YP5 (No. 11), uniaxial strain ε = -0.8% along [010]
functional: MACE-MPA-0 (machine-learned potential)
lowest optical phonon at the zone centre (negative if imaginary): 88.63 cm⁻¹

Hf2MnVPt4 (No. 65)
functional: LDA
calculated band gap: 0.00 eV